Simulation summary

HSE06 with spin-orbit coupling where it matters, averaged at 300 K, over all directions gives InAlP2 [Pmn21] a HSE06 mean hole effective mass mh* of 0.45 m_e.